amorphous gallium-zinc oxide (5:1 Ga:Zn), O atom (bonded to 2 Ga and 1 Zn at 1.80 to 2.10 Å), defect-free, quenched sample 7 by r2SCAN (remark: such values missed their lab check; a learned potential made the glass) -> NQCC C_Q for ¹⁷O 5.18 MHz, η (EFG) 0.28
amorphous indium-zinc oxide (1:3 In:Zn), O atom (bonded to 2 In and 2 Zn at 2.02 to 2.24 Å), defect-free, quenched sample 6 by HSE06 on r2SCAN geometries (remark: such values missed their lab check; a learned potential made the glass) -> NQCC C_Q for ¹⁷O 2.10 MHz